Simulation summary

With r²SCAN, we obtain for an Al-for-Zn substitution (AlZn) in trigonal ordered Mg₀.₅Zn₀.₅O (P3m1, No. 156) (1 in 9) a lattice constant a of 3.262 Å, a lattice constant c of 5.137 Å, a mean distance from the doped site to its 4 nearest neighbours of 1.796 Å and a change in volume per atom of 0.110 %.
With r²SCAN, we obtain for a Sr-for-In substitution (SrIn) in tetragonal copper indium ditelluride (I4̄2d, No. 122) (1 in 8) (remark: doubtful: the k-mesh, or the interpolation on it, may be too coarse) a lattice constant a of 6.292 Å and a lattice constant c of 12.55 Å.
With HSE06, we obtain for a Sn-for-Ti substitution (SnTi) in LiNbO3-type zinc metatitanate (1 in 8) a lattice constant a of 5.105 Å, a lattice constant c of 13.77 Å, a mean distance from the doped site to its 3 nearest neighbours of 2.012 Å and a change in volume per atom of 1.248 %.
With r²SCAN, we obtain for tetragonal BiZnPd₆ (P4/mmm, No. 123) a lattice constant a of 4.011 Å and a lattice constant c of 7.885 Å.
Calculations on a Sc-for-Bi substitution (ScBi) (site 2 of 2) in trigonal GeBi₄Te₇ (P3̄m1, No. 164) (1 in 12) with r2SCAN+rVV10 yield a lattice constant a of 4.344 Å, a lattice constant c of 24.33 Å, a mean distance from the doped site to its 6 nearest neighbours of 2.970 Å and a change in volume per atom of -0.494 %.
Calculations on rhombohedral Cr₄SbSe₈ (R3̄m, No. 166) with r²SCAN yield a lattice constant a of 7.279 Å and a lattice constant c of 19.75 Å.
Calculations on tetragonal Al₂IrTa (P4/mmm, No. 123) with r²SCAN yield a lattice constant a of 2.920 Å and a lattice constant c of 7.020 Å.
Calculations on C substituting for P (site 4 of 7) in In4Al3P7 (R3m) (1 in 21) with r²SCAN yield a lattice constant a of 4.007 Å, a lattice constant c of 69.26 Å, a mean distance from the doped site to its 4 nearest neighbours of 2.196 Å and a change in volume per atom of -2.211 %.
Calculations on monoclinic ZnAu₂MgSr (C2, No. 5) with GGA-PBEsol yield a lattice constant a of 5.917 Å, a lattice constant b of 12.34 Å, a lattice constant c of 4.033 Å, a density of 8.791 g/cm³, a mean distance to the nearest neighbour of 2.732 Å and a mean distance from Au to its 5 nearest neighbours of 2.787 Å.
Calculations on Al substituting for Hg (next to 2 Se and 2 Te) in Hg2Zn4SeTe5 (Cm) (1 in 6) with r²SCAN yield a lattice constant a of 14.52 Å, a lattice constant b of 4.390 Å, a lattice constant c of 12.39 Å, a mean distance from the doped site to its 4 nearest neighbours of 2.565 Å and a change in volume per atom of -0.193 %.
With r²SCAN, we obtain for F substituting for O in Sc2Ti2Sn2O (I4/mmm) (1 in 5) a lattice constant a of 4.156 Å, a lattice constant c of 15.05 Å, a mean distance from the doped site to its 4 nearest neighbours of 2.181 Å and a change in volume per atom of 1.063 %.
With rVV10, we obtain for a S-for-As substitution (SAs) in triclinic diarsenic tritelluride (P1̄, No. 2) (1 in 14) a lattice constant a of 4.173 Å, a lattice constant b of 4.251 Å, a lattice constant c of 9.941 Å, a mean distance from the doped site to its 6 nearest neighbours of 3.103 Å and a change in volume per atom of 0.246 %.